Simulation summary

* GeC₃ (space group P-4m2): PET-MAD-S 1.6 (machine-learned potential) atomic volume 9 Å3/atom